BaCdOPo (No. 186) by PET-MAD-S 1.6 (machine-learned potential) (remark: without LO-TO splitting) => ω_max(Γ) 489 1/cm
FrRb2TaTe4 (I-42m) by PET-MAD-S 1.6+D3(BJ) (machine-learned potential) (remark: without LO-TO splitting) => ω_max(Γ) 213 1/cm
Nb4VSn2 (No. 166) by PBEsol (remark: without LO-TO splitting) => ω_max(Γ) 269 1/cm
SrLaIr2Ga2 (No. 164) by SevenNet-0 (machine-learned potential) (remark: without LO-TO splitting) => ω_max(Γ) 205 1/cm
Hf2Ti3CN4 (I4mm) by PET-OMat-S (machine-learned potential) (remark: without LO-TO splitting) => ω_max(Γ) 654 1/cm
Y3Zn2Si4 (No. 12) by PBEsol (remark: without LO-TO splitting) => ω_max(Γ) 444 1/cm
CoNiCu4 (No. 166) by SevenNet-l3i5 (machine-learned potential) (remark: without LO-TO splitting) => ω_max(Γ) 264 1/cm
Rh3CuGa4 (No. 139) by r2SCAN (remark: without LO-TO splitting) => ω_max(Γ) 254 1/cm
Sc6In2O (Fm-3m) by SevenNet-l3i5 (machine-learned potential) (remark: without LO-TO splitting) => ω_max(Γ) 330 1/cm
VWSn (No. 139) by PET-OMat-S (machine-learned potential) (remark: without LO-TO splitting) => ω_max(Γ) 269 1/cm
Mg4Pt3 (R-3m) by PET-OMAD-S (machine-learned potential) (remark: without LO-TO splitting) => ω_max(Γ) 316 1/cm
NbFeSe2 (P21/c) by rVV10 (remark: without LO-TO splitting) => ω_max(Γ) 281 1/cm
NbMo2 (No. 139) by PBEsol (remark: without LO-TO splitting) => ω_max(Γ) 262 1/cm
LaSc2Ga4 (No. 71) by PBEsol (remark: without LO-TO splitting) => ω_max(Γ) 244 1/cm
Fe2Ni5 (No. 15) by EAM (force field) (remark: without LO-TO splitting) => ω_max(Γ) 297 1/cm
AgTeF6 (Fm-3m) by PET-MAD-S 1.6 (machine-learned potential) (remark: without LO-TO splitting) => ω_max(Γ) 454 1/cm